DFT results

formula, space group, theory, result
LiGaSn7, P-43m, r2SCAN+rVV10, calculated density 5.56 g/cm^3; E_hull (compound itself excluded from the hull) 9 meV per atom; cohesive energy 3.31 eV atom⁻¹; DOS at the Fermi level 0.02 per eV per atom
LiCuTe, P4/nmm, r2SCAN+rVV10, atomic volume 18.9 Å3/atom